Task: estimate the ωB97X-D3(BJ) result for gaseous ZnEt(OtBu)⁻ (doublet, anion of: (tert-butoxo)(ethyl)zinc) (remark: the ion is at best metastable).
Answer: zero-point vibrational energy 5.116 eV

Task: estimate the r²SCAN+rVV10 result for one Cl2 molecule in organosilicate glass (SiCOH) with 25% of its bridges as Si-CH2-Si (Si32C16O48H32 model) (lowest-energy site in one cell, centered 3.21 Å from the nearest atom of the pristine glass, shortest contact Cl–O 2.70 Å) (remark: not checked against measurements; the glass is a bond-switching model; for the intact gas, which may also react with the glass).
Answer: solution energy E_sol (gas-phase reference, negative = bound) -0.60 eV and change in zero-point energy on dissolution 0.02 eV

Q: What does optB88-vdW//r²SCAN+rVV10 give for the reaction Mo(NMe2)4 → C8H23MoN4* + H* (by C-H scission; Mo(NMe2)4 = tetrakis(dimethylamido)molybdenum) at a full inhibitor layer of acetylacetone (enol) (bound by Hacac → C5H7O2* + ½ H2; 3.3 per nm²) on clean (110) facet of Mo (simulation cell cross-section 1.54 nm²) (remark: not checked against measurements; an unconfirmed saddle)?
A: The TS energy relative to separated reactants is 1.34 eV, the activation energy Ea referenced to the adsorbed state is 2.24 eV and the ΔETS = ETS(with inhibitor) − ETS(without inhibitor), best site on each surface is 4.76 eV.

Task: estimate the HISS + one-dimensional multiphonon theory with HSE06 coupling result for the S_{O} defect in α-alumina (R-3c) (net spin moment: 1 μB for charge +1, 0 μB for charge 0) (remark: one charge is never the lowest (negative U); such values missed their lab check badly, and real capture can be far faster).
Answer: hole capture cross-section σp at 300 K via direct multiphonon emission, defect charge q = 0 before capture 5.3e-17 cm²

Task: estimate the r²SCAN on r²SCAN+rVV10 geometries result for a surface Ti atom (bonded to H and 8 Si, and to C and Ru of the adsorbate; level with the adsorbate-free surface's top heavy atom; one of 2 alike) beside intact adsorbed RuCp2 on pristine C54 TiSi2(001) (0.64 nm⁻² coverage) (remark: the thin slab distorts; the surface is metastable, as it has a lower form; partly dissociated, with a bond stretched by over 18%).
Answer: Ti Bader charge (ground state) 1.27 e and Ti Bader charge (core-hole state, incl. hole charge) 0.86 e

Task: estimate the PBE0-D3(BJ)//ωB97X-D3(BJ) result for the gas-phase dissociative ionization e⁻ + SiH3(OtBu) → SiH2(OtBu)⁺ + H + 2 e⁻ (remark: not checked against measurements).
Answer: thermochemical threshold at 0 K 10.44 eV

Q: What does r²SCAN-D4/SMD//B3LYP-D4 give for the aqueous cleavage of the Ge-Si bond of GeH2(SiH3)-SiH3 (a cluster model of SiGe) by H3PO4 (3 further explicit waters, etchant at 1 mol/L, direct path with no adduct) (remark: this method missed its lab check; the change with temperature is unreliable; ωB97M-V's barriers for Ge and SiGe are far above those from measured etch rates)?
A: The per-bond log10 TST rate (rate in s⁻¹) for 1 M etchant at T = 80 °C is -14.7 and the per-bond log10 TST rate (rate in s⁻¹) for 1 M etchant at T = 160 °C is -11.4.

Q: What does PBEsol on HSE06 geometries give for the v_{Hf} defect in zircon-type hafnium silicate (charge -3, spin 1/2, about Cs symmetry, nucleus: Hf with 8 O at 1.96 to 2.36 Å, 2.35 Å from the atom with the most spin) (remark: this charge is never the stable one; the isotropic part lacks core polarization)?
A: The isotropic hyperfine coupling constant of ¹⁷⁷Hf is -10.2 MHz and the b(¹⁷⁷Hf) in A∥ = a + 2b is -0.40 MHz.

Task: estimate the r²SCAN + transition-state theory result for low-density amorphous InGaZnO4 (5.24 g/cm³) with an O vacancy (168-atom model no. 6) (remark: a learned potential made the glass; not checked against measurements; corrected for the glass's own relaxation).
Answer: log10 of the defect diffusion coefficient in cm²/s for charge state +2 at 100 °C -23.1, log10 of the defect diffusion coefficient in cm²/s for charge state +2 at 200 °C -18.6, log10 of the defect diffusion coefficient in cm²/s for charge state +2 at 300 °C -15.6 and log10 of the defect diffusion coefficient in cm²/s for charge state +2 at 400 °C -13.4

Task: estimate the r²SCAN-D4//PBE0-D3(BJ) result for the gas-phase reaction W(NtBu)2(NMe2)2 + SiH4 → W(NtBu)2H(NMe2) + SiH3(NMe2) (remark: not checked against measurements; a lower saddle may have been missed).
Answer: ΔH^‡ at 298 K for one step, referenced to isolated reactants 46.0 kJ/mol

Q: What does HSE06 at r²SCAN's lattice give for the C_{O}–Mo_{In} pair in bixbyite indium oxide (Ia-3) (charge +1, C1 symmetry, local vibrational mode: the only one, mainly a stretch of Mo-C) (remark: its lab check passed, but had no case like this)?
A: The harmonic frequency is 1030 cm⁻¹.

Task: estimate the r²SCAN result for iridium interstitial in amorphous Ta50Si20N30 (relaxed from the largest voids, site-averaged) (remark: a learned potential made the glass).
Answer: net Bader charge on Ir at the saddle point of the lowest-barrier jump -1.43 e, Bader atomic volume of Ir at the saddle point of the lowest-barrier jump 21.4 Å3, magnetic moment of Ir at the easiest hop's saddle 0.0 μ_B and Ir nearest-neighbor distance in the transition state of the easiest hop 2.19 Å

Task: estimate the TASK on r²SCAN geometries result for R3m InGaZnO4 with Nb substituted for 6.25% of the Zn atoms (7.7×10²⁰ cm⁻³) (non-SOC calculation, crystal with distinct Ga and Zn layers, ordered array of charge-neutral dopants, undoped lattice constants from r2SCAN) (remark: the same calculation in HSE06 missed its lab check; dopant states pin the Fermi level, so the carrier count is an estimate).
Answer: calculated Eg(doped) − Eg(undoped), taken between host-like band edges 0.048 eV

Task: estimate the optB88-vdW//rev-vdW-DF2 result for *CH3N(C)CH2 → *CH3N(C)CH + *H over W(110) (remark: the same calculation in rev-vdW-DF2 missed its lab check).
Answer: activation energy from the adsorbed reactant 0.58 eV

Q: What does HSE06-D3(BJ)//r²SCAN+rVV10 give for the reaction Si-H* + HfCl4 → Si-HfCl3* + HCl (ligand exchange on a hydrogen-ended surface) on 4H-SiC(0001), with one H on each top Si atom (periodic surface cell, 0.98 nm²) (remark: not checked against measurements; on the hexagonally stacked one of this polytype's two terraces)?
A: The Ea (relative to the adsorbed state) is 2.60 eV, the transition state energy with respect to the isolated reactants is 2.08 eV, the reverse barrier from the adsorbed products is 0.54 eV and the Ea,overall incl. desorption (largest energy increase from any state to a later one) is 2.60 eV.

Q: What does r²SCAN on r²SCAN+rVV10 geometries give for a Zr atom (bonded to 4 Cl, and to 4 Rh of the surface) of intact adsorbed ZrCl4 on uncovered (111) face of rhodium (1.01 nm⁻² coverage)?
A: The Zr Bader charge (ground state) is 2.01 e, the Zr Bader charge (core-hole state, incl. hole charge) is 1.73 e and the screening electrons gained by the adsorbate with the core hole (Bader count, which overstates charge transfer) is 1.11.